DFT results

a fully strained (unrelaxed in-plane) epitaxial Ag layer on Al(110) was studied in r2SCAN+rVV10, where its biaxial misfit strain (positive if stretched) (against its own fcc (110)) equals -2.1 %. a fully strained (unrelaxed in-plane) epitaxial Co layer on Rh(100) was studied in r2SCAN+rVV10, where its biaxial misfit strain (positive if stretched) (against bcc (100) at the same volume per atom) equals -3.0 %. a fully strained (unrelaxed in-plane) epitaxial Re layer on Au(100) was studied in r2SCAN+rVV10, where its biaxial misfit strain (positive if stretched) (against fcc (100) at the same volume per atom) equals 5.7 %. pseudomorphic Pt on Rh(100) was studied in r2SCAN+rVV10, where its biaxial misfit strain (positive if stretched) (against its own fcc (100)) equals -3.5 %. pseudomorphic Cu on monolayer h-BN was studied in r2SCAN+rVV10, where its biaxial misfit strain (positive if stretched) (against its own fcc (111)) equals -0.7 %. Within r2SCAN+rVV10, a fully strained (unrelaxed in-plane) epitaxial Mg layer on Zr(0001) is found to have a biaxial misfit strain (positive if stretched) (against its own hcp (0001)) of 1.8 %. pseudomorphic Hf on a MoS2 monolayer was studied in r2SCAN+rVV10, where its biaxial misfit strain (positive if stretched) (against its own hcp (0001)) equals -0.4 %. Within r2SCAN+rVV10, a fully strained (unrelaxed in-plane) epitaxial Fe layer on Ir(100) is found to have a biaxial misfit strain (positive if stretched) (against its own bcc (100)) of -5.0 %. Within r2SCAN+rVV10, a fully strained (unrelaxed in-plane) epitaxial Ru layer on Zn(0001) is found to have a biaxial misfit strain (positive if stretched) (against its own hcp (0001)) of -3.8 %. Within r2SCAN+rVV10, a fully strained (unrelaxed in-plane) epitaxial Ti layer on Mg(0001) is found to have a biaxial misfit strain (positive if stretched) (against its own hcp (0001)) of 8.5 %. Within r2SCAN+rVV10, a fully strained (unrelaxed in-plane) epitaxial Cu layer on Pd(111) is found to have a biaxial misfit strain (positive if stretched) (against its own fcc (111)) of 9.3 %.